First-principles data

According to r²SCAN, GaNi2Zn (space group Fm-3m) has a rigidity modulus of 42 GPa and an elastic modulus of 116 GPa. According to r²SCAN, CuNb2Si2 (space group Immm) has a rigidity modulus of 111 GPa and an elastic modulus of 281 GPa. At the r²SCAN level, Heusler Co2MnSb (space group Fm-3m) shows a rigidity modulus of 89 GPa and an elastic modulus of 231 GPa. At the r2SCAN+rVV10 level, I6Se2Sn5 (space group C2/m) shows a rigidity modulus of 11 GPa and an elastic modulus of 28 GPa. According to r²SCAN, Cu2MgSiTe4 (space group I-42m) has a rigidity modulus of 23 GPa and an elastic modulus of 60 GPa. According to GGA-PBEsol, SrMg6In4 (space group P-6m2) has a rigidity modulus of 19 GPa and an elastic modulus of 49 GPa. At the r2SCAN+rVV10 level, KAlTe2 (space group I4/mcm) shows a rigidity modulus of 16 GPa and an elastic modulus of 39 GPa. According to r2SCAN+D4, AlSSi (space group R-3m) has a rigidity modulus of 26 GPa and an elastic modulus of 64 GPa. According to r²SCAN, Cu3NaSb2 (space group C2/m) has a rigidity modulus of 15 GPa and an elastic modulus of 40 GPa. According to r2SCAN+rVV10, SeTeTi (space group P21/m) has a rigidity modulus of 20 GPa and an elastic modulus of 48 GPa. At the GGA-PBEsol level, B4Ti3 (space group Immm) shows a rigidity modulus of 226 GPa and an elastic modulus of 515 GPa. According to r2SCAN+rVV10, Hg2La (space group P6/mmm) has a rigidity modulus of 27 GPa and an elastic modulus of 70 GPa. According to r²SCAN, CaCu5-type YFe5 (space group P6/mmm) has a rigidity modulus of 60 GPa and an elastic modulus of 155 GPa. At the GGA-PBEsol level, Ir3Rh7 (space group C2/m) shows a rigidity modulus of 195 GPa and an elastic modulus of 487 GPa. According to r²SCAN, rock-salt PZr has a rigidity modulus of 84 GPa and an elastic modulus of 210 GPa. According to r²SCAN, As27Ga26W (space group F-43m) has a rigidity modulus of 44 GPa and an elastic modulus of 109 GPa. According to r²SCAN, Ga11Nb18Sn (space group C2) has a rigidity modulus of 101 GPa and an elastic modulus of 254 GPa. At the r²SCAN level, perovskite NdO3Sc shows a rigidity modulus of 88 GPa and an elastic modulus of 227 GPa. At the r2SCAN+rVV10 level, Cu2HgS3SeSi (space group Cm) shows a rigidity modulus of 28 GPa and an elastic modulus of 76 GPa. According to r²SCAN, PtGeSb (space group P2/m) has a rigidity modulus of 41 GPa and an elastic modulus of 110 GPa. At the r²SCAN level, C2Hf3Zn (space group P63/mmc) shows a rigidity modulus of 104 GPa and an elastic modulus of 254 GPa. At the r2SCAN+rVV10 level, Li5O5Sb (space group C2/m) shows a rigidity modulus of 39 GPa and an elastic modulus of 100 GPa. According to r2SCAN+U, Cr10O15Sr (space group Cmce) has a rigidity modulus of 85 GPa and an elastic modulus of 219 GPa. According to GGA-PBEsol, C8La8SbZn7 (space group Cm) has a rigidity modulus of 24 GPa and an elastic modulus of 64 GPa. According to r²SCAN, Al3C8V12 (space group P63/mcm) has a rigidity modulus of 160 GPa and an elastic modulus of 383 GPa. According to r²SCAN, Hf3NY (space group Pmn21) has a rigidity modulus of 54 GPa and an elastic modulus of 137 GPa. According to r²SCAN, Cl48K7PbRb16Rh8 (space group Cm) has a rigidity modulus of 6 GPa and an elastic modulus of 16 GPa. At the GGA-PBEsol level, SbSe4Te (space group P2/m) shows a rigidity modulus of 13 GPa and an elastic modulus of 34 GPa. At the r²SCAN level, BiCaCrO5 (space group Pbca) shows a rigidity modulus of 37 GPa and an elastic modulus of 94 GPa. According to r²SCAN, Ge3NdV (space group P63/mmc) has a rigidity modulus of 65 GPa and an elastic modulus of 159 GPa. According to r2SCAN+U, Cr2FeLi3O6 (space group C2/m) has a rigidity modulus of 83 GPa and an elastic modulus of 208 GPa. According to r2SCAN+U, Y2Mo3O12 (space group C2/c) has a rigidity modulus of 36 GPa and an elastic modulus of 94 GPa.